Simulation summary

Compound	Space group	Case	Functional	Remark	Result
monoclinic As$_2$Se$_3$	-	$\mathrm{Ar_{i}}$ center	r2SCAN+rVV10 with HSE06 band edges	the carriers may be the host's own; a lower state may be missing	ZPL energy for hole capture by the -2 charge state 1.34 eV; d$_{FC}$ (hole capture, initial charge state -2) 0.41 eV; average phonon energy for hole capture in charge state -2 11 meV; lower bound on the Huang–Rhys factor S for hole capture in charge state -2 38.8; classical barrier for nonradiative hole capture in charge state -2 0.54 eV; full width at half maximum of the emission band at room temperature for hole capture at charge -2 0.34 eV
cubic BAs	-	$\mathrm{Ba_{B}}$ center	DFT-HSE06	not checked against measurements	ZPL energy for hole capture by the -1 charge state 0.98 eV; d$_{FC}$ (hole capture, initial charge state -1) 0.18 eV; average phonon energy for hole capture in charge state -1 38 meV; lower bound on the Huang–Rhys factor S for hole capture in charge state -1 4.8; classical barrier for nonradiative hole capture in charge state -1 0.88 eV; vertical emission energy for radiative hole capture by the -1 state 0.80 eV
cubic Zn$_4$SeS$_3$	P-43m	$\mathrm{Cr_{i}}$ center, ordered alloy	DD-RSH-CAM	a lower state may be missing; this method missed its lab check on levels	zero-phonon transition energy for electron capture by the q = +2 defect 1.91 eV; lattice reorganization energy λ (e⁻ capture, initial q = +2) 0.43 eV; vertical emission energy for radiative electron capture by the +2 state 1.48 eV; emission FWHM at room temperature for electron capture in charge state +2 0.37 eV
cubic Mg$_3$CdTe$_4$	P-43m	$\mathrm{Ga_{Mg}}$ center, ordered alloy	DD-RSH-CAM	a charge may not be stable; this method missed its lab check on levels	ZPL energy for hole capture by the 0 charge state 2.53 eV; d$_{FC}$ (hole capture, initial charge state 0) 0.51 eV; average phonon energy for hole capture in charge state 0 18 meV; lower bound on the Huang–Rhys factor S for hole capture in charge state 0 28.8; classical barrier for nonradiative hole capture in charge state 0 1.99 eV; vertical emission energy for radiative hole capture by the 0 state 2.02 eV